At the vdW-DF-cx level, NbWS2Te2 (space group #156) (remark: doubtful) shows a density of states within about 0.4 eV of the Fermi energy of 0.463 states/eV per atom.
At the r2SCAN meta-GGA level, Ta substituting for Ti (site 1 of 2) in HfWTi2O8 (space group Pm) (1 in 8) shows a density of states within about 0.4 eV of the Fermi energy of 0.137 states/eV per atom.
At the DFT (PBEsol) level, a two-dimensional crystal of Bi3SbTa4Se16 shows a density of states within about 0.4 eV of the Fermi energy of 0.291 states/eV per atom and a mixing enthalpy ΔH_mix with respect to SbTaSe4 and BiTaSe4 in the same 2D structure of 0.358 meV/atom.
According to DFT (PBE), InGaAl2Sb4 (space group #16) has a density of states within about 0.4 eV of the Fermi energy of 0.369 states/eV per atom.
According to DFT (PBEsol), BaFe2Al9 (space group #191) has a density of states within about 0.4 eV of the Fermi energy of 0.588 states/eV per atom.
At the r2SCAN+rVV10 level, Re3MoTe8 (space group Pm) shows a density of states within about 0.4 eV of the Fermi energy of 0.430 states/eV per atom.
According to r2SCAN meta-GGA, B2 AlRu (space group Pm-3m) has a density of states within about 0.4 eV of the Fermi energy of 0.707 states/eV per atom.
At the DFT (PBE) level, TaSiAs (space group #129) shows a density of states within about 0.4 eV of the Fermi energy of 0.250 states/eV per atom.